We ran r2SCAN on YCuTe2 in P-3m1 and found that its θD^el is 194.2 K.
We ran r2SCAN on GeMn2Sn in I4mm (+2% isotropic strain within the (001) plane) and found that its average volume per atom is 15.3 Å^3/atom.
We ran PBEsol on boron subarsenide (B6As) (+1.5% shear, axes [0001] and [11-20]) and found that its strain energy is 1.128 meV/atom and its τ_shear is 2.622 GPa.
When Al3GaMn3O12Y in R-3 (↑↑↓) is calculated with r2SCAN, the magnetization M is 0.20 μB per atom.